With PBEsol on r2SCAN geometries, we obtain for La_i in amorphous Na<sub>2</sub>Si<sub>2</sub>O<sub>5</sub> (average of the lowest-energy sites of the cells) (remark: not checked against measurements; a learned potential made the glass; a charge between them is left out, as it didn't stay on the guest) a (+/3+) charge transition level above the VBM of 2.60 eV. With G₀W₀@r2SCAN + r2SCAN relaxation energies, we obtain for interstitial Ag in alpha-TeO2 in P41212 (remark: a lower state may be missing; less sure for a partly filled d or f shell; an unsure finite-size correction; the carriers may be the host's own; a charge may not be stable; the host's gap may be too narrow; not converged with the cell's size; not checked against measurements) a (2+/3+) charge transition level above the VBM of 0.35 eV. With r2SCAN, we obtain for the (Vac<sub>N</sub>–Hf<sub>Al</sub>) defect complex in aluminum nitride (net spin moment: 0 μB for charge +2, 1 μB for charge +1) (remark: the pair isn't bound at some charges; this method missed its lab check) a (+/2+) charge transition level above the VBM of 2.25 eV and a (+/2+) charge transition level below the CBM of 2.66 eV. With HISS, we obtain for Pd on Ti's site in tetragonal SrTiO3 in I4/mcm (net spin 0 μB at charge 0 and 1 μB at charge -1) (remark: depends on the cell's size; may include a distortion of the host itself; this method missed its lab check) a (−/0) charge transition level above the VBM of 2.54 eV and a (−/0) charge transition level below the CBM of 1.52 eV. With HISS, we obtain for the S<sub>O</sub> defect in HZO in Pc, monoclinic (2Hf+2Zr-coordinated O site (mean 2.19 Å), net spin polarization 0 μB in the +6 charge state and 1 μB in the +5 charge state) (remark: it has rearranged away from the named sites; one charge is never the lowest (negative U); an unsure charge correction; a lower structure may be missing; this method missed its lab check) a (5+/6+) charge transition level above the VBM of 3.70 eV and a (5+/6+) charge transition level below the CBM of 2.79 eV. With HSE06, we obtain for the P<sub>S</sub> defect in Ge<sub>4</sub>SeS<sub>3</sub> in P-1, triclinic (ordered alloy, Wyckoff position 2i, coordinated by 3 Ge at an average distance of 2.44 Å) (remark: may be too deep; a charge may not be stable; a less sure level; not checked against measurements) a (0/+) charge transition level above the VBM of 0.01 eV and a (0/+) charge transition level below the CBM of 1.63 eV. Calculations on N on O's site in WO3 in P21/c (on the 4e site with 2 W neighbours at a mean 1.97 Å) with HSE06 (remark: a charge may not be stable; an unsure finite-size correction; the carriers may be the host's own; the host's gap is unsure; not checked against measurements) yield a (6+/7+) charge transition level above the VBM of 0.02 eV and a (6+/7+) charge transition level below the CBM of 3.14 eV. With HSE06, we obtain for the Fe<sub>i</sub> defect in wurtzite beryllium oxide in P6<sub>3</sub>mc, hexagonal (remark: a lower state may be missing; not converged with the cell's size; less sure for a partly filled d or f shell; the host's gap may be too narrow; this method missed its lab check) a (4−/2−) charge transition level above the VBM of 9.20 eV and a (4−/2−) charge transition level below the CBM of 0.37 eV. Calculations on an interstitial Rh solute atom in amorphous Si:H with c_H = 10 at.% (average of the lowest-energy sites of the cells) with PBEsol on r2SCAN geometries (remark: not checked against measurements; a learned potential made the glass; this method may prefer other sites; a charge between them is left out, as it didn't stay on the guest) yield a (−/+) charge transition level above the VBM of 0.54 eV. With DD-r2SCAN, we obtain for the Hg<sub>Ge</sub> defect in rutile germanium dioxide (net spin moment: 2 μB for charge 0, 1 μB for charge -1) a (−/0) charge transition level above the VBM of 2.20 eV and a (−/0) charge transition level below the CBM of 2.80 eV. With r2SCAN with HSE06 band edges, we obtain for the Pd<sub>i</sub> defect in cubic lanthanum oxide (remark: a lower state may be missing; the guest may have taken a host atom's site; less sure for a partly filled d or f shell; r2SCAN misplaces the host's 4f levels; the host's gap may be too narrow) a (2−/0) charge transition level above the VBM of 4.12 eV and a (2−/0) charge transition level below the CBM of 0.81 eV. Calculations on the Pt<sub>i</sub> defect in bixbyite scandium oxide with r2SCAN with HSE06 band edges (remark: a lower state may be missing; spin-orbit coupling matters here, and is left out; less sure for a partly filled d or f shell; an unsure finite-size correction; a charge may not be stable; the host's gap may be too narrow) yield a (3+/4+) charge transition level above the VBM of 1.69 eV, a (3+/4+) charge transition level below the CBM of 4.00 eV, a (2+/3+) charge transition level above the VBM of 1.80 eV and a (2+/3+) charge transition level below the CBM of 3.89 eV. With HSE06, we obtain for the La<sub>Nb</sub> defect in zeta-niobium pentoxide (remark: less sure for a partly filled d or f shell; the host's gap is unsure) a (2−/0) charge transition level above the VBM of 1.70 eV and a (2−/0) charge transition level below the CBM of 2.38 eV. With DD-RSH-CAM, we obtain for the Au<sub>As</sub> defect in arsenic triselenide in C2/m, monoclinic (4i lattice site, nearest-neighbour shell of 3 Se atoms, mean separation 2.47 Å) (remark: a lower state may be missing; spin-orbit coupling matters here, and is left out; less sure for a partly filled d or f shell; this method missed its lab check) a (2−/0) charge transition level above the VBM of 0.27 eV and a (2−/0) charge transition level below the CBM of 0.66 eV. With r2SCAN, we obtain for the (N<sub>O</sub>–Cu<sub>Zn</sub>) defect complex in zinc oxide (lowest-energy configuration for each charge state) (remark: one charge would lose its carrier to a band; not checked against measurements) a (0/2+) charge transition level above the VBM of -0.38 eV, a rate of change with pressure of E<sub>T</sub> − E<sub>V</sub> for the (+2/0) level of -59 meV/GPa and a pressure coefficient of E<sub>C</sub> − ε(+2/0) of 69 meV/GPa. Calculations on an extra Ni atom in amorphous In2O3 (mean over cells' lowest sites) with DD-PBE0 on r2SCAN geometries (remark: not checked against measurements; a learned potential made the glass; charge or spin leaves the guest in some cells; an electronic state is unsure; this method may prefer other sites) yield a (2+/3+) charge transition level above the VBM of 1.51 eV. With rev-vdW-DF2, we obtain for F on Se's site in free-standing monolayer GeSe (puckered) (remark: the same atoms are lower as another defect; an unsure charge correction; such values missed their lab check) a (2−/−) charge transition level above the VBM of 1.54 eV, a (2−/−) charge transition level below the CBM of -0.35 eV and a (-1/-2) transition level referenced to vacuum of -3.17 eV. With HSE06, we obtain for C on O's site next to a vacancy of O in β-Ga2O3 in C2/m (on the O site with 3 Ga neighbours at a mean 1.91 Å and the O site with 4 Ga neighbours at a mean 2.01 Å, net spin 1 μB at charge +1 and 0 μB at charge 0, in a metastable form at charge 0) (remark: one charge is never the lowest (negative U)) a (0/+) charge transition level above the VBM of 3.74 eV and a (0/+) charge transition level below the CBM of 0.47 eV. With DD-r2SCAN, we obtain for N on O's site next to Sc on Hf's site in monoclinic HfO2 in P21/c (in its lowest form at each charge) (remark: the pair may not be bound; its two charges lie on unlike sites or axes; not checked against measurements) a (2−/+) charge transition level above the VBM of 2.57 eV, a rate of change with pressure of E<sub>T</sub> − E<sub>V</sub> for the (+1/-2) level of 8 meV/GPa and a pressure coefficient of E<sub>C</sub> − ε(+1/-2) of -1 meV/GPa. With r2SCAN, we obtain for the Mo<sub>Al</sub> defect in alpha-alumina in R-3c, rhombohedral (N↑ − N↓ equivalent to 0 μB at q = -3 and 1 μB at q = -4, higher-lying local minimum at q = -3) (remark: a lower electronic state was found; an unsure charge correction; this method missed its lab check) a (4−/3−) charge transition level above the VBM of 5.63 eV and a (4−/3−) charge transition level below the CBM of 1.52 eV. With r2SCAN+rVV10, we obtain for La_Mo in free-standing monolayer 2H-MoSe<sub>2</sub> (remark: such values missed their lab check) a (0/+) charge transition level above the VBM of -0.21 eV, a (0/+) charge transition level below the CBM of 1.79 eV, a (+1/0) transition level referenced to vacuum of -5.79 eV, a (−/0) charge transition level above the VBM of 0.79 eV, a (−/0) charge transition level below the CBM of 0.78 eV and a (0/-1) transition level referenced to vacuum of -4.79 eV. With HSE06, we obtain for the Ti<sub>i</sub> defect in indium gallium zinc oxide in R3m, rhombohedral (remark: a lower state may be missing; less sure for a partly filled d or f shell; the host's gap may be too narrow; the guest may have taken a host atom's site; this method missed its lab check) a (3+/4+) charge transition level above the VBM of 2.50 eV. Calculations on the C<sub>As</sub> defect in Al<sub>4</sub>Sb<sub>3</sub>As in P-43m, cubic (ordered alloy) with DD-RSH-CAM (remark: spin-orbit coupling matters here, and is left out; may be too deep; this method missed its lab check) yield a (−/0) charge transition level above the VBM of 0.22 eV and a (−/0) charge transition level below the CBM of 1.25 eV. With r2SCAN with HSE06 band edges + a hydrogenic model with r2SCAN's band mass, we obtain for the Ga<sub>Zn</sub> defect in MgZnO<sub>2</sub> in Pmc2<sub>1</sub>, orthorhombic (ordered alloy) (remark: the host's gap may be too narrow; this method missed its lab check) a (0/+) charge transition level above the VBM of 3.78 eV and a (0/+) charge transition level below the CBM of 0.08 eV. With HSE06 on r2SCAN geometries, we obtain for an extra Zn atom in amorphous GeO2 (mean over cells' lowest sites) (remark: not checked against measurements; a learned potential made the glass) a (0/2+) charge transition level above the VBM of 3.12 eV. Calculations on the C<sub>S</sub> defect in 2H-molybdenum disulfide (net spin moment: 0 μB for charge 0, 1 μB for charge -1) with DD-r2SCAN yield a (−/0) charge transition level above the VBM of 0.53 eV and a (−/0) charge transition level below the CBM of 0.83 eV. With dielectric-dependent range-separated hybrid r2SCAN, we obtain for P_Se in free-standing monolayer 2H-WSe<sub>2</sub> under 2% biaxial tensile strain (remark: such values missed their lab check) a (0/+) charge transition level above the VBM of -0.05 eV, a (0/+) charge transition level below the CBM of 2.33 eV, a (+1/0) transition level referenced to vacuum of -5.89 eV, a (−/0) charge transition level above the VBM of 0.97 eV, a (−/0) charge transition level below the CBM of 1.32 eV and a (0/-1) transition level referenced to vacuum of -4.88 eV. Calculations on the Mg<sub>Si</sub> defect in hafnon (hafnium silicate) with HSE06 (remark: the host's gap may be too narrow) yield a (+/2+) charge transition level above the VBM of 1.04 eV, a (+/2+) charge transition level below the CBM of 6.21 eV, a (2−/+) charge transition level above the VBM of 1.70 eV and a (2−/+) charge transition level below the CBM of 5.54 eV. Calculations on the K<sub>Ga</sub> defect in gallium phosphide with HSE06 yield a (2−/−) charge transition level above the VBM of 1.20 eV and a (2−/−) charge transition level below the CBM of 1.06 eV. With DD-r2SCAN, we obtain for the (Vac<sub>Ga</sub>–Si<sub>Ga</sub>) defect complex in gallium arsenide (lowest-energy configuration for each charge state) a (2−/−) charge transition level above the VBM of 0.53 eV, a rate of change with pressure of E<sub>T</sub> − E<sub>V</sub> for the (-1/-2) level of -5 meV/GPa and a pressure coefficient of E<sub>C</sub> − ε(-1/-2) of 119 meV/GPa. With r2SCAN with HSE06 band edges, we obtain for the Si<sub>N</sub> defect in YAl<sub>3</sub>N<sub>4</sub> in Cm, monoclinic (alloy with ordered site occupancy, 2a crystallographic site with 4 adjacent aluminum atoms, 2.02 Å away on average) (remark: a lower state may be missing; an unsure finite-size correction; the host's gap may be too narrow; this method missed its lab check) a (2+/4+) charge transition level above the VBM of 1.67 eV and a (2+/4+) charge transition level below the CBM of 2.04 eV. Calculations on interstitial Ir in a-SiOₓ with stoichiometry parameter x = 1.75 (average of the lowest-energy sites of the cells) with HSE06 on r2SCAN geometries (remark: not checked against measurements; the glass is a bond-switching model; a charge between them is left out, as it didn't stay on the guest) yield a (+/3+) charge transition level above the VBM of 0.41 eV.